Computed values

According to RPBE + transition-state theory with r2SCAN vibrations, LaSi2 in I41/amd (0.2 at.% excess La) (remark: the same calculation in r2SCAN missed its lab check on diffusion in compounds; leaves out a mechanism that could be faster; a lower path may exist) has a Arrhenius activation energy at 300 °C of the net-transport (not tracer) diffusivity of La (in the basal plane) of 3.88 eV, a log10 of the net-transport (not tracer) diffusivity of La in cm²/s at 100 °C (in the basal plane) of -51.5, a log10 of the net-transport (not tracer) diffusivity of La in cm²/s at 300 °C (in the basal plane) of -33.2 and a log10 of the net-transport (not tracer) diffusivity of La in cm²/s at 400 °C (in the basal plane) of -28.2.